{"formula": "HfSiC2", "case": "(11-20)-oriented slab, thickness ≈ 10 Å, indices referred to the ordered cell, Ta substituted for the outermost Hf", "xc": "PBEsol", "mean distance to the closest neighbouring atom [Å]": 1.926, "thickness excluding van der Waals radii [Å]": 8.346, "nearest-neighbor distance between a substituted site and the rest of the film [Å]": 1.990}
{"formula": "SnSi5Ge5C", "sg": "Pm", "case": "C(Ge)^× defect (site 1 of 5), simulation box of 24 atoms", "xc": "PBEsol", "near-Fermi-level density of states (DOS, window half-width ≈ 0.4 eV) [states/eV per atom]": 0.182}
{"formula": "In4GaP5", "sg": "R3m", "xc": "PBE", "lowest zone-centre optic mode frequency (negative when imaginary) [cm^-1]": 39.78}
{"formula": "TeO3", "sg": "Pnma", "case": "(100) surface, 5.3 Å film", "xc": "SevenNet-l3i5 (machine-learned potential)", "E_surf [J m-2]": 1.01}
{"formula": "NbTiC2", "sg": "R-3m", "case": "(10-10) facet, thickness t = 4.5 Å", "xc": "LDA", "near-Fermi-level density of states (DOS, window half-width ≈ 0.2 eV) [states/eV per atom]": 0.724}
{"formula": "Si2GeN4", "sg": "P21/m", "xc": "PBEsol", "calculated band gap [eV]": 3.65}
{"formula": "In2Ni3Sb2", "sg": "Cm", "case": "(010) facet, thickness t = 10.2 Å", "xc": "MACE-MPA-0 (machine-learned potential)", "E_surf [J m-2]": 0.86}
{"formula": "GaTeCl", "sg": "Pnnm", "xc": "r2SCAN+D3(BJ)", "direction-averaged hole mass mh (harmonic mean) [m_e]": 0.372}
{"formula": "marcasite-type RuSb2", "sg": "Pnnm", "case": "(100) facet, thickness t = 15.0 Å", "xc": "LAK", "remark": "doubtful: it includes the strain energy of another functional's geometry", "E_surf [J m-2]": 1.51}
{"formula": "PbC2O4", "sg": "P-1", "case": "ultrathin sheet, 2 layers thick", "xc": "rev-vdW-DF2", "direction-averaged hole mass mh (harmonic mean) [m_e]": 1.861}
{"formula": "Mg2BrCl3", "sg": "C2/m", "case": "ultrathin sheet, 2 layers thick", "xc": "PBEsol+D3", "valence band maximum below the vacuum level [eV]": 7.84}
{"formula": "Zn3CdMgO5", "sg": "R3m", "case": "Ga(Cd) defect, 1 in every 4 substituted", "xc": "PBE", "a-axis length [Å]": 3.323, "lattice parameter c [Å]": 40.84, "average distance from the dopant site to its 4 nearest neighbors [Å]": 1.902, "relative change in volume per atom [%]": -1.182}
{"formula": "L12 Fe3Pt", "case": "(111) facet, thickness t = 4.3 Å", "xc": "PBE", "near-Fermi-level density of states (DOS, window half-width ≈ 0.2 eV) [states/eV per atom]": 1.268, "spin polarization ratio near the Fermi energy [%]": -62.74, "max. atomic spin moment ms [μB]": 2.899}
{"formula": "CuMgP", "sg": "Pnma", "case": "(100) facet, thickness t = 6.5 Å", "xc": "PBEsol", "E_vac − EF [eV]": 2.93}
{"formula": "Mo2SSe2Te", "sg": "P3m1", "case": "Vac(Se)^× defect (site 2 of 2), 24-atom supercell, referenced to the pure elements", "xc": "MACE-MPA-0+D3(BJ) (machine-learned potential)", "formation enthalpy [eV]": 2.99}
{"formula": "Cd2Mg2Se3Te", "sg": "P3m1", "case": "(11-20) facet, thickness t = 6.6 Å", "xc": "PBE", "E_surf [J m-2]": 0.29}